Simulation summary

When triclinic C10H24Cu2N4O8 (P-1) (under an applied pressure of 8 GPa) is calculated with r2SCAN+D3(BJ) (remark: not the ground state; without LO-TO splitting), the highest Γ-point phonon frequency is 3256 cm^-1.